Ni2AgIn4 (space group R-3m, rhombohedral) | DFT-r2SCAN | density of states within about 0.2 eV of the Fermi energy: 0.450 states/eV per atom | Voigt–Reuss–Hill shear modulus: 27.54 GPa | VRH Young's modulus: 74.21 GPa | elastic tensor component C11: 110.3 GPa | elastic tensor component C12: 64.89 GPa | elastic tensor component C13: 64.54 GPa
AlSiO3 (space group P-31m), +1% uniaxial strain along [1-100] | DFT-PBEsol | reciprocal of the direction-averaged inverse hole effective mass: 0.814 mₑ | strain energy: 1.019 meV per atom | uniaxial tensile stress (negative in compression): 3.002 GPa